{"compound": "TaPd", "space_group": "P4/nmm", "method": "LAK", "density of states within about 0.4 eV of the Fermi level [states/eV per atom]": 0.511}
{"compound": "Al2 Fe1 Mn1 Rh2 Ti2", "space_group": "P4̄m2", "system": "neutral Mn on the Rh site (site 1 of 2), 32-atom supercell", "method": "DFT-r2SCAN", "remark": "doubtful", "density of states within about 0.4 eV of the Fermi level [states/eV per atom]": 0.436, "spin polarisation near the Fermi level [%]": -72.00, "net spin moment of the cell [μB]": 5.892, "largest spin moment on one atom [μB]": 2.311}
{"compound": "Al1 Nb1 Ni1 Ru1", "space_group": "I4̄m2", "system": "neutral Al vacancy, 32-atom supercell", "method": "r2SCAN+rVV10", "density of states within about 0.4 eV of the Fermi level [states/eV per atom]": 0.586}
{"compound": "W5Mo3", "space_group": "P4/mmm", "method": "optB88-vdW", "density of states within about 0.4 eV of the Fermi level [states/eV per atom]": 0.571}
{"compound": "Ag1 O4 S1", "space_group": "P1̄", "method": "DFT-PBEsol", "density of states within about 0.4 eV of the Fermi level [states/eV per atom]": 0.314}
{"compound": "P3 Se2 Te1 Y6", "space_group": "P1̄", "system": "P-site Cl (site 2 of 2), 1 of 9 replaced", "method": "DFT-r2SCAN", "density of states within about 0.4 eV of the Fermi level [states/eV per atom]": 0.342}
{"compound": "Ge1 Pd1 Pt1", "space_group": "P31m", "system": "neutral Pd vacancy, 27-atom supercell", "method": "DFT (LDA)", "density of states within about 0.4 eV of the Fermi level [states/eV per atom]": 0.256}
{"compound": "Au3 Cu1 La2", "space_group": "Pmm2", "system": "Au-site Cd (next to 3 Au), 1 of 12 replaced", "method": "DFT-HSE06", "density of states within about 0.4 eV of the Fermi level [states/eV per atom]": 0.584}